zero-bias junction of FE Hf0.5Zr0.5O2(001) (Pca2_1) with Ti-terminated TiN(111) on both sides, 8 cation planes thick, ordered alloy, rock-salt TiN strained to fit the film, abrupt single-domain model, polarization counted from cubic fluorite, with 1/2 O added and 1/2 H added for each outermost cation at its top interface, polarized away from the top interface; LDA on r2SCAN+rVV10 geometries (remark: not checked against measurements; the film became distorted at an interface; the reference film became distorted at an interface; includes any change in the interface's reconstruction); energy change from the stoichiometric interface relative to O2 and H2 at 0 K, uncorrected -6.22 eV per OH added
zero-bias MIM junction of FE ZrO2(111) (Pca2_1) with Ru(0001) on both sides, 6 cation planes thick, hcp Ru strained to fit the film, abrupt single-domain model, polarization counted from cubic fluorite, with 1/2 O added and 1/2 H added for each outermost cation at its top interface, polarized away from the top interface; PBEsol with a finer k-mesh on r2SCAN+rVV10 geometries (remark: not checked against measurements; includes any change in the interface's reconstruction); energy change from the stoichiometric interface relative to O2 and H2 at 0 K, uncorrected -2.66 eV per OH added
polar o-phase (Pca21) Hf0.5Zr0.5O2 (111) layer between two grounded Ir (111) contacts, 6 cation planes thick, ordered alloy, fcc Ir strained to fit the film, abrupt single-domain model, polarization counted from cubic fluorite, with 1/2 O added and 1/2 H added for each outermost cation at its top interface, polarized toward the top interface; LDA on r2SCAN+rVV10 geometries (remark: not checked against measurements; includes any change in the interface's reconstruction); energy change from the stoichiometric interface relative to O2 and H2 at 0 K, uncorrected -3.20 eV per OH added